{"formula": "pristine TiN(100)", "case": "full inhibitor layer of CF3COOH (bound by CF3COOH → C2O2F3* + ½ H2), 1.78 nm² supercell, coverage of 5.6 molecules/nm²", "xc": "r²SCAN+rVV10", "work function [eV]": 5.72}
{"formula": "bare Ru(0001)", "case": "reaction RuCp2 → C10H9Ru* + H* (by C-H scission; RuCp2 = bis(cyclopentadienyl)ruthenium) at a full inhibitor layer of acetic acid (bound by AcOH → C2H3O2* + ½ H2; 7.6 per nm²), 1.57 nm² cell, gas at 10 Pa", "xc": "transition-state theory on r²SCAN+rVV10", "remark": "not checked against measurements; from a constrained structure, not a true saddle; the inhibitors move aside, over an unknown barrier; with estimated vibrations", "log10 of the prefactor of the reaction from the adsorbed state in s⁻¹ at 250 °C": 12.1, "decadic logarithm of the rate coefficient in s⁻¹ for reaction out of the adsorbed state at 250 °C": -46.7}
{"formula": "polar orthorhombic (Pca21) HfO2 with Cr on 18.8% of the cation sites and compensating vacancies on 4.69% of the O sites", "case": "stress-free, one quasi-random Hf26Cr6O61 cell, single domain, axis 1 the long one and 3 along the polarization as counted from fluorite", "xc": "r2SCAN meta-GGA", "remark": "not checked against measurements", "clamped-film piezoelectric coefficient d33,f along c [pm/V]": -6.63}
{"formula": "copper dialuminide", "sg": "I4/mcm", "case": "vacancy-mediated migration of Rh, substituting for Al, as a complex with a vacant Al site", "xc": "RPBE on r²SCAN geometries", "remark": "not checked against measurements", "E_b(solute–vacancy), with E_b > 0 for attraction [eV]": 0.17}
{"formula": "a-InGaZnO4 (cooling rate 270 K/ps)", "case": "O atom (bonded to 2 Ga and 1 Zn; 3.55 Å from the defect) at interstitial H (charge -1; as H on metal; nearest metals Zn at 1.6 Å, In at 1.9 Å, Zn at 2.9 Å, In at 3.1 Å and Ga at 3.2 Å)", "xc": "r2SCAN meta-GGA", "remark": "not checked against measurements; a learned potential made the glass; usually not the lowest form at this charge; without the cell's charged background, about 0.2 eV higher per unit of positive charge; with the core hole its sign may differ", "initial-state chemical shift of the O 1s binding energy from its mean in the defect-free film [eV]": -0.61, "O 1s BE shift (initial state only, same atom, defective minus pristine) [eV]": -0.17}
{"formula": "NiAl", "sg": "Pm-3m", "case": "interstitial C, most stable site, C next to 2 Ni and 4 Al, C taken from diamond", "xc": "r2SCAN meta-GGA", "remark": "not checked against measurements", "solution energy without ZPE correction [eV]": 3.12}
{"formula": "SiH2(NMe2)2 adsorbed on Si(100)-(2×1), with one Cl on each dimer atom", "case": "adsorbed without dissociation, 0.85/nm²", "xc": "r²SCAN+rVV10", "remark": "not checked against measurements", "adsorption energy (negative if bound) [eV]": -0.42}
{"formula": "gaseous W(NtBu)(NMe2)", "case": "name: (tert-butylimido)(dimethylamido)tungsten", "xc": "ωB97X-D3(BJ)", "remark": "a ground state's spin is unsure", "zero point energy (ZPE) [eV]": 5.679}
{"formula": "solid Ru(C6H4F3S)(C5H5)", "case": "molecular crystal, space group P-1, 2 formula units per primitive cell", "xc": "rev-vdW-DF2", "remark": "this method missed its lab check on differences between like compounds", "zero-point energy change on sublimation [kJ/mol]": -3.2}
{"formula": "the gas-phase dissociation AlFBr → AlF + Br", "xc": "PBE0-D3(BJ)//ωB97X-D3(BJ)", "remark": "not checked against measurements", "BDE(0 K) [eV]": 2.36}
{"formula": "copper (100) surface, bare before adsorption, with 1.0 × 10¹⁴ O atoms/cm² adsorbed", "case": "reaction 1/2 O2(g) → O(surface), periodic surface cell, 1.01 nm² in area", "xc": "rev-vdW-DF2//r²SCAN+rVV10", "remark": "r2SCAN+rVV10 missed its lab check", "mean reaction energy between zero coverage and this coverage [eV]": -2.00}
{"formula": "cubic Y2O3", "sg": "Ia-3", "case": "Al on Y's site next to Si on Y's site, charge -1, C1 symmetry, local vibrational mode: the 5th highest of 5 found about its light atoms, mostly of atoms other than the defect's Si and Al", "xc": "r2SCAN meta-GGA", "remark": "its lab check passed, but had no case like this; the structure may be metastable in r2SCAN; may lie within the host's longitudinal optical band", "mode frequency (harmonic) [cm⁻¹]": 630}
{"formula": "α-cristobalite SiO2(101) with 4.9 single silanols per nm²", "case": "band of the wag of CH2 bonded to C and Si (mixed with the rock of CH3 bonded to C; one mode per cell) at the reacting site after the step O-H* + Si(nPr)(OMe)3 → O-Si(nPr)(OMe)2* + MeOH, 1.6 nm² cell", "xc": "r²SCAN+rVV10", "remark": "the product may have lower forms", "relative weight of the specified vibration in the band [%]": 48}
{"formula": "H/Ge(001)-(2×1)", "case": "reaction H* + H* → H2(g) (recombinative desorption) with one atom from each of two neighbouring top atoms that aren't dimerised (GeH-H and SnH-H), slab model with a 2.56 nm² lateral cell", "xc": "rev-vdW-DF2//r²SCAN+rVV10", "remark": "r2SCAN+rVV10 missed its lab check on barriers; a lower path may exist", "energy barrier [eV]": 1.34, "E_a,rev (from adsorbed products) [eV]": 1.71}
{"formula": "4H-silicon carbide", "sg": "P6_3mc", "case": "Cr substituting for C, lattice site of multiplicity 2 and Wyckoff letter a, bonded to 4 Si, bond lengths averaging 1.89 Å", "xc": "r2SCAN meta-GGA", "remark": "this charge state isn't settled", "net atomic charge of Cr from Bader analysis, defect charge state +2 [e]": 0.54}
{"formula": "monoclinic hafnia", "sg": "P2_1/c", "case": "defect pair of Sn substituting for Hf and a vacant O site, 3-fold Hf-coordinated O site, mean distance 2.08 Å, total magnetic moment 0 μB for q = 0 and 1 μB for q = -1", "xc": "r2SCAN meta-GGA", "remark": "such values missed their lab check", "ΔE_rel at q = 0, initial geometry q = -1 [eV]": 0.88, "S (q = 0, from the q = -1 geometry)": 27, "energy of the effective phonon mode at charge 0, 1D configuration coordinate for the 0/-1 transition [meV]": 26, "energy of the effective phonon mode at charge -1, 1D configuration coordinate for the 0/-1 transition [meV]": 24}